Simulation summary

With phonons alone in r2SCAN, at 300 K, we obtain for DyLuZn2Ga2 (P3m1) an electronic mean free path ℓ at T = 300 K of 27.0 nm.
With phonons alone in PBEsol, at 300 K, we obtain for cubic AgIrDy2 (Fm-3m, #225) an electronic mean free path ℓ at T = 300 K of 8.3 nm.
Calculations on orthorhombic AlCu6Si (Pmm2, #25) with phonons alone in PBEsol, at 300 K yield an electronic mean free path ℓ at T = 300 K of 15.7 nm.
Calculations on tetragonal CdAuPd2 (P4/mmm, #123) with phonons alone in PBEsol, at 300 K yield an electronic mean free path ℓ at T = 300 K of 48.1 nm.